First-principles data

formula & symmetry & system & theory & result \\
\hline
Sc$_{2}$SeTe & #123 & - & DFT-r2SCAN & length of lattice vector a 4.032 Å; c 5.701 Å; crystallographic density D$_{x}$ 5.313 g/cm³; average nearest-neighbor distance 2.850 Å \\
Mg4Se2I3Br & Cm & - & r2SCAN+D3(BJ) & length of lattice vector a 21.16 Å; b 3.971 Å; c 6.863 Å; crystallographic density D$_{x}$ 4.357 g/cm³; average nearest-neighbor distance 2.771 Å; β angle of the conventional unit cell 108.9 degrees \\
InMnNi$_{6}$ & #123 & - & DFT-r2SCAN & length of lattice vector a 3.641 Å; c 7.212 Å; crystallographic density D$_{x}$ 9.066 g/cm³; average nearest-neighbor distance 2.516 Å \\
B19 MoRh & - & - & DFT-r2SCAN & length of lattice vector a 4.407 Å; b 2.738 Å; c 4.816 Å; crystallographic density D$_{x}$ 11.36 g/cm³; average nearest-neighbor distance 2.700 Å; d$_{min}$(Mo–first shell) 2.700 Å \\
GeIr$_{4}$Si$_{3}$Zr$_{4}$ & #6 & - & DFT-r2SCAN & length of lattice vector a 6.580 Å; b 3.979 Å; c 7.438 Å; crystallographic density D$_{x}$ 11.01 g/cm³; average nearest-neighbor distance 2.570 Å; β angle of the conventional unit cell 90.19 degrees \\
SSeSnZn & #186 & under biaxial strain of +1% in the (0001) plane & r2SCAN+rVV10 & length of lattice vector a 3.965 Å; c 15.56 Å; crystallographic density D$_{x}$ 4.626 g/cm³; average nearest-neighbor distance 2.498 Å; d$_{min}$(Sn–first shell) 2.626 Å; largest Sn–ligand distance in the first coordination shell 2.794 Å \\
RhCo2Ni2Al5 & P4/mmm & - & DFT-r2SCAN & length of lattice vector a 2.868 Å; c 14.43 Å; crystallographic density D$_{x}$ 6.619 g/cm³; average nearest-neighbor distance 2.476 Å \\
SbTa$_{5}$ & #10 & - & DFT-r2SCAN & length of lattice vector a 4.601 Å; b 3.514 Å; c 7.084 Å; crystallographic density D$_{x}$ 15.44 g/cm³; average nearest-neighbor distance 2.861 Å; β angle of the conventional unit cell 105.5 degrees \\